Simulation summary

β-(Al$_{x}$Ga$_{1-x}$)$_{2}$O$_{3}$ (x = 0.375)/β-(Al$_{x}$Ga$_{1-x}$)$_{2}$O$_{3}$ (x = 0.75) heterojunction, coherently strained to (−201)-oriented β-Al$_{1.5}$Ga$_{0.5}$O$_{3}$
functional: a dielectric-dependent hybrid with spin–orbit coupling
conduction band step from β-Al$_{0.75}$Ga$_{1.25}$O$_{3}$ to β-Al$_{1.5}$Ga$_{0.5}$O$_{3}$: 0.693 eV
calculated bandgap of β-Al$_{0.75}$Ga$_{1.25}$O$_{3}$: 6.10 eV
calculated bandgap of β-Al$_{1.5}$Ga$_{0.5}$O$_{3}$: 7.04 eV

GaAs0.75Sb0.25/GaAs0.5625Sb0.4375 on GaAs(001)
functional: HSE06 with spin–orbit coupling
conduction band step from GaAs$_{0.75}$Sb$_{0.25}$ to GaAs$_{0.5625}$Sb$_{0.4375}$: 0.130 eV
valence band step from GaAs$_{0.5625}$Sb$_{0.4375}$ to GaAs$_{0.75}$Sb$_{0.25}$: -0.205 eV
calculated bandgap of GaAs$_{0.75}$Sb$_{0.25}$: 0.941 eV
calculated bandgap of GaAs$_{0.5625}$Sb$_{0.4375}$: 0.866 eV

AlAs$_{1-x}$P$_{x}$ (x = 0.625)/In$_{0.4375}$Al$_{0.5625}$As$_{0.4375}$P$_{0.5625}$ heterojunction, coherently strained to (001)-oriented GaAs
functional: HSE06 with spin–orbit coupling
conduction band step from AlAs$_{0.375}$P$_{0.625}$ to In$_{0.4375}$Al$_{0.5625}$As$_{0.4375}$P$_{0.5625}$: 0.360 eV
valence band step from In$_{0.4375}$Al$_{0.5625}$As$_{0.4375}$P$_{0.5625}$ to AlAs$_{0.375}$P$_{0.625}$: -0.252 eV
calculated bandgap of AlAs$_{0.375}$P$_{0.625}$: 1.90 eV
calculated bandgap of In$_{0.4375}$Al$_{0.5625}$As$_{0.4375}$P$_{0.5625}$: 2.00 eV

Zn$_{x}$Cd$_{1-x}$Te (x = 0.125)/Zn$_{0.5625}$Mg$_{0.4375}$Se$_{0.125}$Te$_{0.875}$ heterojunction, coherently strained to (001)-oriented Zn$_{0.25}$Cd$_{0.75}$Te
functional: HSE06 with spin–orbit coupling
conduction band step from Zn$_{0.125}$Cd$_{0.875}$Te to Zn$_{0.5625}$Mg$_{0.4375}$Se$_{0.125}$Te$_{0.875}$: 0.536 eV
valence band step from Zn$_{0.5625}$Mg$_{0.4375}$Se$_{0.125}$Te$_{0.875}$ to Zn$_{0.125}$Cd$_{0.875}$Te: 0.234 eV
calculated bandgap of Zn$_{0.125}$Cd$_{0.875}$Te: 1.30 eV
calculated bandgap of Zn$_{0.5625}$Mg$_{0.4375}$Se$_{0.125}$Te$_{0.875}$: 2.07 eV

Al$_{x}$Ga$_{1-x}$N (x = 0.75)/Al$_{x}$Ga$_{1-x}$N (x = 0.25) heterojunction, coherently strained to (10−10)-oriented Al$_{0.9375}$Ga$_{0.0625}$N
functional: HSE06 with spin–orbit coupling
conduction band step from Al$_{0.75}$Ga$_{0.25}$N to Al$_{0.25}$Ga$_{0.75}$N: -0.581 eV
calculated bandgap of Al$_{0.75}$Ga$_{0.25}$N: 4.98 eV
calculated bandgap of Al$_{0.25}$Ga$_{0.75}$N: 3.94 eV

Si$_{1-x}$Ge$_{x}$ (x = 0.71875)/Si$_{1-x}$Ge$_{x}$ (x = 0.46875) heterojunction, coherently strained to (001)-oriented Si
functional: HSE06 with spin–orbit coupling
conduction band step from Si$_{0.28125}$Ge$_{0.71875}$ to Si$_{0.53125}$Ge$_{0.46875}$: -0.0963 eV
valence band step from Si$_{0.53125}$Ge$_{0.46875}$ to Si$_{0.28125}$Ge$_{0.71875}$: 0.265 eV
calculated bandgap of Si$_{0.28125}$Ge$_{0.71875}$: 0.630 eV
calculated bandgap of Si$_{0.53125}$Ge$_{0.46875}$: 0.799 eV

Si$_{1-x}$Ge$_{x}$ (x = 0.53125)/Si$_{1-x}$Sn$_{x}$ (x = 0.03125) heterojunction, coherently strained to (001)-oriented Si
functional: HSE06 with spin–orbit coupling
conduction band step from Si$_{0.46875}$Ge$_{0.53125}$ to Si$_{0.96875}$Sn$_{0.03125}$: -0.199 eV
valence band step from Si$_{0.96875}$Sn$_{0.03125}$ to Si$_{0.46875}$Ge$_{0.53125}$: 0.412 eV
calculated bandgap of Si$_{0.46875}$Ge$_{0.53125}$: 0.758 eV
calculated bandgap of Si$_{0.96875}$Sn$_{0.03125}$: 0.971 eV

InAs/GaP$_{1-x}$Sb$_{x}$ (x = 0.9375) heterojunction, coherently strained to (001)-oriented InAs
functional: HSE06 with spin–orbit coupling
conduction band step from InAs to GaP$_{0.0625}$Sb$_{0.9375}$: 0.829 eV
valence band step from GaP$_{0.0625}$Sb$_{0.9375}$ to InAs: -0.550 eV
calculated bandgap of InAs: 0.300 eV
calculated bandgap of GaP$_{0.0625}$Sb$_{0.9375}$: 0.579 eV

β-(Al$_{x}$Ga$_{1-x}$)$_{2}$O$_{3}$ (x = 0.125)/β-Al$_{x}$In$_{1-x}$GaO$_{3}$ (x = 0.75) heterojunction, coherently strained to (−201)-oriented β-Ga$_{2}$O$_{3}$
functional: a dielectric-dependent hybrid with spin–orbit coupling
conduction band step from β-Al$_{0.25}$Ga$_{1.75}$O$_{3}$ to β-Al$_{0.75}$In$_{0.25}$GaO$_{3}$: 0.373 eV
calculated bandgap of β-Al$_{0.25}$Ga$_{1.75}$O$_{3}$: 5.25 eV
calculated bandgap of β-Al$_{0.75}$In$_{0.25}$GaO$_{3}$: 5.53 eV

Hg$_{0.125}$Zn$_{0.8125}$Mg$_{0.0625}$Te/In$_{0.125}$Al$_{0.125}$Ga$_{0.75}$Sb heterojunction, coherently strained to (110)-oriented GaSb
functional: HSE06 with spin–orbit coupling
remark: this method failed a lab check: barrier for electrons
conduction band step from Hg$_{0.125}$Zn$_{0.8125}$Mg$_{0.0625}$Te to In$_{0.125}$Al$_{0.125}$Ga$_{0.75}$Sb: -0.304 eV

In$_{x}$Al$_{1-x}$As (x = 0.5625)/In$_{0.8125}$Ga$_{0.1875}$As$_{0.4375}$Sb$_{0.5625}$ heterojunction, coherently strained to (001)-oriented InAs
functional: HSE06 with spin–orbit coupling
conduction band step from In$_{0.5625}$Al$_{0.4375}$As to In$_{0.8125}$Ga$_{0.1875}$As$_{0.4375}$Sb$_{0.5625}$: -0.198 eV
valence band step from In$_{0.8125}$Ga$_{0.1875}$As$_{0.4375}$Sb$_{0.5625}$ to In$_{0.5625}$Al$_{0.4375}$As: -0.628 eV
calculated bandgap of In$_{0.5625}$Al$_{0.4375}$As: 0.936 eV
calculated bandgap of In$_{0.8125}$Ga$_{0.1875}$As$_{0.4375}$Sb$_{0.5625}$: 0.109 eV

InP/In0.3125Al0.5Ga0.1875As on In0.5625Al0.4375As(001)
functional: HSE06 with spin–orbit coupling
conduction band step from InP to In$_{0.3125}$Al$_{0.5}$Ga$_{0.1875}$As: 0.260 eV
valence band step from In$_{0.3125}$Al$_{0.5}$Ga$_{0.1875}$As to InP: -0.254 eV
calculated bandgap of InP: 1.35 eV
calculated bandgap of In$_{0.3125}$Al$_{0.5}$Ga$_{0.1875}$As: 1.36 eV

InAs$_{1-x}$P$_{x}$ (x = 0.125)/InAs$_{1-x}$P$_{x}$ (x = 0.875) heterojunction, coherently strained to (001)-oriented InAs
functional: HSE06 with spin–orbit coupling
conduction band step from InAs$_{0.875}$P$_{0.125}$ to InAs$_{0.125}$P$_{0.875}$: 0.348 eV
valence band step from InAs$_{0.125}$P$_{0.875}$ to InAs$_{0.875}$P$_{0.125}$: 0.172 eV
calculated bandgap of InAs$_{0.875}$P$_{0.125}$: 0.382 eV
calculated bandgap of InAs$_{0.125}$P$_{0.875}$: 0.902 eV

GaAs/GaP heterojunction, coherently strained to (001)-oriented In$_{0.344}$Ga$_{0.656}$P
functional: HSE06 with spin–orbit coupling
conduction band step from GaAs to GaP: 0.00131 eV
valence band step from GaP to GaAs: 0.406 eV
calculated bandgap of GaAs: 1.37 eV
calculated bandgap of GaP: 1.78 eV

GaAs/MgS heterojunction, coherently strained to (110)-oriented GaAs
functional: HSE06 with spin–orbit coupling
remark: this method failed a lab check: barrier for electrons
conduction band step from GaAs to MgS: 0.534 eV

GaAs/In$_{x}$Al$_{1-x}$As (x = 0.5) heterojunction, coherently strained to (110)-oriented In$_{0.5}$Al$_{0.5}$As$_{0.3125}$P$_{0.6875}$
functional: HSE06 with spin–orbit coupling
conduction band step from GaAs to In$_{0.5}$Al$_{0.5}$As: 0.312 eV
valence band step from In$_{0.5}$Al$_{0.5}$As to GaAs: 0.166 eV
calculated bandgap of GaAs: 1.03 eV
calculated bandgap of In$_{0.5}$Al$_{0.5}$As: 1.51 eV